[DFT-PBEsol] Rb2SnBrCl5 (space group I4mm): mean electronic relative permittivity = 3.061, long-wavelength refractive index (mean over directions) = 1.750
[HSE06+D3(BJ)] HfZr3S4Se4 (space group #156), neutral selenium-site vacancy (VSe) (next to 1 Hf and 2 Zr), 36-site supercell, all Δμ = 0 relative to the elemental phases (remark: doubtful: it includes the strain energy of another functional's geometry): formation energy = 3.9 eV
[DFT-PBEsol] Sc3NiAl3Si2, (10-10) thin film, ~11 Å thick, indexed on the ordered crystal's axes: calculated band gap = 0.0 eV
[DFT-PBEsol] HgP2(100) surface (space group #96), 7.9 Å thick film: surface energy = 0.7 J/m2